DFT results

Ga₂PtCa, (010) thin film, with a thickness of about 10 Å by optB88-vdW → electron work function 3.14 eV
cubic AlCo₂Si(110) surface (space group Fm-3m, #225), 7.9 Å thick film by DFT-HSE06 (remark: doubtful) → electron work function 4.57 eV
tetragonal Nb₂Ti₃(001) surface (space group I4/mmm, #139), 7.3 Å thick film by DFT-HSE06 → electron work function 3.35 eV
orthorhombic Au₆Pd₅Cr(001) surface (space group Immm, #71), 11.9 Å thick film by DFT-PBEsol (remark: not the ground state) → electron work function 5.29 eV
IrB (space group Pnma), (010) surface, 5.7 Å film by HSEsol → electron work function 5.34 eV
tetragonal Cu₂RhTi(100) surface (space group I4/mmm, #139), 7.1 Å thick film by rMS-RPBEl → electron work function 4.24 eV
Ag7Cu2 (space group P-1), (100) surface, 9.6 Å film by DFT-HSE06 (remark: doubtful: a label or description may not fit the structure that was computed) → electron work function 3.95 eV
PtIr, (001) thin film, with a thickness of about 8 Å by DFT-r2SCAN → electron work function 5.73 eV
hexagonal RuB(10-10) surface (space group P6₃/mmc, #194), 4.9 Å thick film by SG4 → electron work function 5.15 eV
K2RuBr6 (space group C2/m), (001) surface, 11.8 Å film by vdW-DF → electron work function 5.54 eV
GaHfSc₂, (110) thin film, ca. 9 Å thick, in the ordered crystal's own setting by DFT-PBEsol → electron work function 3.72 eV
Hf2ZnSi, (010) film, about 9 Å thick (on the ordered crystal's own axes) by DFT-PBEsol → electron work function 4.03 eV